Simulation summary

[PET-MAD-S 1.6+D3(BJ) (machine-learned potential)] C4Br4S3 (space group P-1) (remark: without LO-TO splitting): highest zone-center phonon frequency = 1354 cm⁻¹